Crystal, Space group, Case, Method, Density of states within about 0.4 eV of the Fermi level [states/eV per atom]
Hf4CN3, Cmmm, -, r2SCAN meta-GGA, 0.250
NbTa2N3, Cm, -, GGA-PBEsol, 0.082
Sn2Si5C, P-42m, -, DFT-LDA, 0.331
Pt3Ni5Si4, P3m1, "Bi substituting for Si (next to 8 Ni and 3 Pt), 25% Bi", r2SCAN meta-GGA, 0.423